Calculated properties

Crystal, Case, Theory, Remark, Adsorption energy (negative if bound) [eV]
"NiCp2 adsorbed on hydroxylated monoclinic ZrO2(-111), with 4.5 bridging OH per nm²", "coverage 0.75 per nm², intact", r2SCAN+rVV10, not checked against measurements, -0.89